Within rVV10, a two-dimensional crystal of monoclinic Bi5SbS3Te6 (space group Cm) (2 monolayers) (remark: doubtful) is found to have an E_vac − E_CBM of 4.70 eV.

A thin film exposing the (110) face of Zr2MnRh (around 11 angstroms thick, outermost manganese swapped out for iron) was studied in PBEsol, where its WF equals 4.18 eV.

Within revTPSS, trigonal ordered Hf0.5Zr1.5C (space group P-3m1) is found to have an electronic density of states near the Fermi level (within about 0.4 eV) of 0.787 states/eV per atom.

A silicon-on-indium substitution (Si_{In}) in TlSe-type In0.5Ga0.5Te (on 1 of 8 sublattice sites) was studied in r²SCAN (remark: doubtful: the cell's symmetry or starting geometry may have kept it from a lower structure), where its substitutional energy equals 2.86 eV.

The neutral indium vacancy (V_{In}) (site 1 of 6) in rhombohedral In6AlAs4Sb3 (space group R3m) (supercell size: 42 atoms) was studied in r²SCAN (remark: doubtful: the moment doesn't fit the electron count, so bands are partly filled on this k-mesh), where its M_tot per cell equals 0.775 μB and its highest spin moment of any atom equals 0.229 μB.

Within HSEsol, monoclinic RuFeIr3 (space group C2/m) is found to have an electronic density of states near the Fermi level (within about 0.2 eV) of 0.608 states/eV per atom, a spin polarization P close to the Fermi level of -2.24 % and a highest spin moment of any atom of 3.419 μB.

Within revTPSS, a neutral Se vacancy in La3PSe2 (space group P-3m1) (24-atom cell) is found to have an electronic density of states near the Fermi level (within about 0.4 eV) of 0.563 states/eV per atom.

Within SCAN+rVV10, monoclinic AgCrTiS4 (space group P2) is found to have a highest spin moment of any atom of 2.895 μB.